ScRhZn4 in F-43m; SevenNet-0 (machine-learned potential); volume 15.4 Å³ per atom
ordered Mg₀.₂₅Cd₀.₇₅S₀.₂₅Te₀.₇₅ in Pm; MACE-MPA-0 (machine-learned potential); volume 33.3 Å³ per atom